Calculated properties

According to r2SCAN, RbTl2TaF8 (P2/m) has a shortest Ta–F bond length of 1.90 angstrom, a shortest Tl–F bond length of 2.44 angstrom and a shortest Rb–F bond length of 2.80 angstrom.

According to r²SCAN+U, NiPdAlF6 (C2/c) has an effective electron mass at 21° to the [101] direction of 3.5 m0.

According to r²SCAN+rVV10, Na2SmYTe4 (P2/m) has a hole effective mass along [100] of 0.39 m0, a m_h* along b of 0.40 m0 and an effective hole mass along the ab-plane normal of 2.2 m0.

According to r²SCAN+rVV10, Ba6N3Br2Cl (C2/m) has a m_h* along b of 1.8 m0, a hole effective mass m_h* at 29° to the [101] axis of 1.9 m0 and a hole effective mass m_h* at 13° to the [10−1] axis of 2.8 m0.

According to r2SCAN, Sr2AgIn3Ga4 (P-4m2) has a density of electronic states at ε_F of 0.30 per eV per atom.

According to r²SCAN+rVV10, K2AgYbCl6 (R-3m) has a distance to the convex hull of 53 meV atom⁻¹, a cohesive energy per atom of 3.53 eV per atom, a crystal density of 3.35 g/cm3 and a formation energy with SOC of -2.026 eV per atom.

At the r²SCAN+rVV10 level, BaCuSnSe3 (P21/m) shows a calculated E_g of 0.00 eV.

According to r²SCAN+rVV10, Li2C2N8·2H2O (P-1) has a compression modulus of 34 GPa.